DFT results

TiVO4 (Pmn21)
functional: r²SCAN+U and HSE06
remark: signs depend on the cell's orientation
piezoelectric modulus e15: -0.68 C/m2
piezoelectric modulus e24: -0.02 C/m2
piezoelectric modulus e31: -0.74 C/m2
piezoelectric modulus e32: -0.51 C/m2
piezoelectric modulus e33: -0.06 C/m2

Ba₃B₂S₆ (C2/c)
functional: r²SCAN and r²SCAN+rVV10
max. polar LO freq.: 873 cm^-1

Zr₄BN₃ (Pm3̄m)
functional: r2SCAN
intraband plasma frequency Ω_p: 5.4 eV
square root of the mean-square Fermi velocity: 0.69 ×10⁶ m/s
spin-summed density of states at the Fermi energy: 0.29 per eV per atom
dimensionless electron–phonon coupling (EPC) strength λ: 0.61
electron-phonon coupling parameter for transport: 0.74
λ_tr-weighted median phonon energy: 28 meV

gallium aluminum nitride GaAl₃N₄ (Pmn2₁)
functional: r2SCAN
fixed-lattice dE_CBM/dT at 300 K: -0.20 meV/K
conduction band edge shift due to zero-point motion in a fixed cell: -151 meV
CBM renormalization at 300 K without thermal expansion: -180 meV

CaGaO₄B (Ccc2)
functional: r2SCAN
remark: signs depend on the cell's orientation
ionic Pockels coefficient r33: 0.74 pm/V
ionic Pockels coefficient r23: -0.44 pm/V
ionic Pockels coefficient r42: -0.39 pm/V
ionic Pockels coefficient r13: -0.18 pm/V
ionic Pockels coefficient r51: -0.17 pm/V

MgSeO₃ (Pnma)
functional: r2SCAN
isochoric specific heat capacity (298 K): 0.620 J g⁻¹ K⁻¹

manganese aluminum chromium selenide MnAlCr₂Se₆ (R3), at 600 K
functional: r2SCAN
remark: metallic, and in good metals electrons carry most of the heat; the lattice part leaves out scattering by electrons, so may be too high
lattice thermal conductivity (κ_l) along [100]: 2.1 W/m·K
lattice contribution to the b-axis thermal conductivity: 2.1 W/m·K
κ_ph ∥ c: 2.7 W/m·K

CuAg₂AsS₄ (I4̄), holes
functional: r²SCAN + spin-orbit coupling
remark: The undoped crystal's own electrons and holes change the coefficient by 10 μV/K or more up to 10¹⁸ per cm³ at 600 K and up to 10¹⁹ at 900 K, and the second set's often at heavier doping and lower temperature too. Those values, of which some even have their sign reversed, hang on the gap, and on giving electrons and holes the same relaxation time. r2SCAN usually makes a gap too narrow. HSE06 gives these bands a gap of 1.34 eV
Seebeck coefficient (1e+18 cm⁻³ doping, 900 K): -130 μV/K
Seebeck coefficient (1e+19 cm⁻³ doping, 900 K): 307 μV/K
Seebeck coefficient (1e+20 cm⁻³ doping, 900 K): 387 μV/K
Seebeck coefficient (1e+21 cm⁻³ doping, 900 K): 199 μV/K

Zn3WN4 (Pmn21), holes
functional: r²SCAN + spin-orbit coupling
max. power factor/τ (Seebeck magnitude ≥ 100 μV/K, T = 300 K): 5.6 ×10¹⁰ W/(m K² s)

AuIn3O6 (P-1), at 300 K
functional: r2SCAN
median free path ℓ of the phonons that carry heat: 49 nm
median phonon group velocity (heat-carrying modes): 2.9 km s⁻¹
τ_median of heat-conducting phonons: 14 ps

perovskite SnCaO₃
functional: r2SCAN
ε(0): 16.3
observed: static permittivity 14 (ceramic)

Ruddlesden–Popper SnCs₂I₂Cl₂
functional: HSE06 + spin-orbit coupling
equilibrium electron-hole pair density of the undoped crystal at 900 K: 5.7e+14 per cm³

lithium niobium oxide Li₆Nb₂O₇ (P1̄)
functional: HSE06 + spin-orbit coupling
undoped Seebeck coefficient at 900 K: 58 μV/K

NiCaP₂O₇ (P1̄)
functional: r²SCAN+U
max. phonon frequency: 1238 cm^-1
highest zone-center longitudinal optical phonon frequency: 1237 cm^-1
DOS-weighted average phonon frequency ω_av: 489 cm^-1
first-moment Debye temperature: 937 K
maximum phonon gap: 172 cm^-1
ZPVE: 90.9 meV atom⁻¹

rubidium platinum carbide Rb₂PtC₂ (P3̄m1)
functional: HSE06 + spin-orbit coupling
a-axis electrical conductivity per relaxation time σ/τ of the undoped material at 900 K: 0.00071 ×10¹⁸ per Ω m s
intrinsic σ/τ along c at 900 K: 0.0092 ×10¹⁸ per Ω m s

cadmium thorium molybdenum oxide CdThMo₃O₁₂ (P6₃/m)
functional: r2SCAN
max. phonon frequency: 991 cm^-1
DOS-weighted average phonon frequency ω_av: 366 cm^-1
first-moment Debye temperature: 701 K
maximum phonon gap: 338 cm^-1
ZPVE: 68.0 meV atom⁻¹
isochoric specific heat capacity (298 K): 0.389 J g⁻¹ K⁻¹

CoFeS2 (Aem2), at 600 K
functional: r²SCAN+rVV10
lattice component of thermal conductivity (κ_l): 3.8 W/m·K
isotopically pure lattice thermal conductivity: 3.8 W/m·K
κ_ph with boundary scattering for 100 nm grains: 2.9 W/m·K
lattice thermal diffusivity: 1.7 mm²/s
ρc_v: 2.28 MJ/(m³ K)
anharmonic phonon linewidth as a percentage of phonon frequency (weighted by heat capacity): 4.1

Bi₂DyO₄Cl (P4/mmm), holes
functional: HSE06
max. power factor/τ (Seebeck magnitude ≥ 100 μV/K, T = 300 K): 10 ×10¹⁰ W/(m K² s)

silver cadmium tin telluride Ag₂CdSnTe₄ (I4̄2m)
functional: r²SCAN+rVV10
rms vibrational amplitude of silver along a single axis at T = 298 K: 0.201 Å
rms vibrational amplitude of cadmium along a single axis at T = 298 K: 0.163 Å
rms vibrational amplitude of tin along a single axis at T = 298 K: 0.127 Å
rms vibrational amplitude of tellurium along a single axis at T = 298 K: 0.147 Å

A15 IrV₃
functional: r2SCAN
dω_max/dP: 2.0 cm-1/GPa
−d ln ω_max/d ln V: 1.52
minimum Grüneisen coefficient of vibrational modes with wavenumbers of at least 50 cm-1: 1.1
B: 257 GPa

chalcopyrite SnZnP₂ (I4̄2d)
functional: r2SCAN
ε(0): 12.8
observed: static permittivity 10 (chalcopyrite, 300 K)

SnAg₂SiTe₄ (Fmm2)
functional: r²SCAN+rVV10 and r²SCAN
elastic modulus c44: 11.4 GPa
elastic modulus c55: 10.0 GPa
elastic modulus c66: 9.7 GPa

SiN2 (Pa-3)
functional: r2SCAN
F_vib including zero-point energy at 50 K: 124 meV atom⁻¹
F_vib including zero-point energy at 100 K: 124 meV atom⁻¹
F_vib including zero-point energy at 200 K: 123 meV atom⁻¹
F_vib including zero-point energy at 298 K: 119 meV atom⁻¹
F_vib including zero-point energy at 600 K: 83 meV atom⁻¹
F_vib including zero-point energy at 1000 K: -13 meV atom⁻¹

aluminum tin selenide AlSnSe (R3̄m)
functional: HSE06 + spin-orbit coupling
σ/τ (undoped, 300 K): 37 ×10¹⁸ per Ω m s
σ/τ (undoped, 600 K): 48 ×10¹⁸ per Ω m s
σ/τ (undoped, 900 K): 57 ×10¹⁸ per Ω m s

magnesium nickel fluoride Mg₂NiF₆ (P4₂/mnm), at 300 K
functional: r²SCAN+U
third-order force as a percentage of the second-order force for classical thermal displacements: 20
four-phonon scattering as a percentage of all scattering of heat-carrying phonons: 7
percentage of lattice thermal conductivity from wave-like tunnelling: 5

RhSiTe (P2₁/c), electrons in the conduction band
functional: r²SCAN + spin-orbit coupling
remark: The undoped crystal's own electrons and holes change the coefficient by 10 μV/K or more up to 10¹⁸ per cm³ at 600 K and up to 10¹⁹ at 900 K, and the second set's often at heavier doping and lower temperature too. Those values, of which some even have their sign reversed, hang on the gap, and on giving electrons and holes the same relaxation time. r2SCAN usually makes a gap too narrow. HSE06 gives these bands a gap of 0.95 eV
Seebeck coefficient (1e+18 cm⁻³ doping, 300 K): -418 μV/K
Seebeck coefficient (1e+19 cm⁻³ doping, 300 K): -232 μV/K
Seebeck coefficient (1e+20 cm⁻³ doping, 300 K): -120 μV/K
Seebeck coefficient (1e+21 cm⁻³ doping, 300 K): -77 μV/K

AlCuGeSe₄ (I4̄)
functional: r2SCAN
isochoric specific heat capacity (298 K): 0.338 J g⁻¹ K⁻¹

cadmium zinc telluride Cd₂ZnTe₃ (Cc)
functional: r²SCAN and r²SCAN+rVV10
remark: signs depend on the cell's orientation
electro-optic coefficient r13: 2.82 pm/V
electro-optic coefficient r51: 2.81 pm/V
electro-optic coefficient r53: -0.07 pm/V
electro-optic coefficient r31: -0.03 pm/V

barium titanium oxide Ba₃Ti₂O₇ (Fmm2)
functional: r2SCAN
remark: signs depend on the cell's orientation
electro-optic coefficient r33: -22.7 pm/V
electro-optic coefficient r51: -14.8 pm/V
electro-optic coefficient r13: -10.6 pm/V
electro-optic coefficient r23: -7.54 pm/V
electro-optic coefficient r42: -5.33 pm/V

calcium manganese ruthenium oxide CaMnRuO₆ (P312)
functional: r²SCAN+U
remark: without LO-TO splitting
highest-frequency Γ mode without LO–TO splitting: 706 cm^-1

copper gallium tin selenide CuGaSnSe₄ (I4̄)
functional: r²SCAN + spin-orbit coupling
remark: The undoped crystal's own electrons and holes change the coefficient by 10 μV/K or more up to 10¹⁹ per cm³ at 900 K, and the second set's often at heavier doping and lower temperature too. Those values hang on the gap, and on giving electrons and holes the same relaxation time. r2SCAN usually makes a gap too narrow. HSE06 gives these bands a gap of 1.31 eV
σ/τ (undoped, 600 K): 0.0042 ×10¹⁸ per Ω m s
σ/τ (undoped, 900 K): 0.082 ×10¹⁸ per Ω m s

Li4P2S6 (P-3m1)
functional: r2SCAN
Li-projected mean phonon frequency: 245 cm^-1
P-projected mean phonon frequency: 413 cm^-1
S-projected mean phonon frequency: 240 cm^-1